Computed values

Crystal, Case, Functional, Remark, Core-level Ga 2p3/2 binding-energy shift (relative to the substrate's own line) [eV], Initial-state part of the Ga 2p3/2 shift (relative to the substrate's own line) [eV], Final-state (screening) part of the Ga 2p3/2 shift (relative to the substrate's own line) [eV]
bare (010) β-Ga2O3, "surface Ga atom (bonded to 3 O, and to F of the adsorbate; 0.3 Å below the adsorbate-free surface's top heavy atom; one of 2 alike) beside reacted SiF4 (split into F3Si (on Ga and O) and F (on Ga)), θ = 0.73 nm⁻²", r2SCAN ΔSCF on r2SCAN+rVV10 geometries, "its lab check passed, but had no case like this; the surface is metastable, as it has a lower form; other products may be lower", 0.50, 0.42, 0.08